Calculated properties

We ran DFT-LDA on Cu2BiSbS4 (space group Pmn2_1) (remark: doubtful: it includes the strain energy of another functional's geometry) and found that its energy of mixing from CuBiS2 and CuSbS2 in the Pnma structure is 0.960 meV/atom.
We ran r2SCAN meta-GGA on Cu4BiSb3S8 (space group Pm) and found that its energy of mixing from CuBiS2 and CuSbS2 in the Pnma structure is 1.288 meV/atom.